SevenNet-0+D3(BJ) (machine-learned potential) gives PNO2F6 [Cmmm] (at 1 GPa) a lowest optical phonon frequency at Γ (imaginary shown as negative) of 27.84 cm⁻¹. DFT-HSE06 gives Zr2As [I4/mmm] (-1% uniaxial strain along [001]) a lowest optical phonon frequency at Γ (imaginary shown as negative) of 94.78 cm⁻¹.